First-principles data

Q: What does r2SCAN+rVV10 give for Ge-substituted Pca2₁ ZrO2, 6.25% of cation sites ((001) thin film under -2% biaxial strain, one quasirandom Zr30Ge2O64 supercell) (remark: not checked against measurements)?
A: The lattice parameter a is 5.190 angstrom, the b-axis lattice constant is 4.941 angstrom and the cell length c is 5.133 angstrom.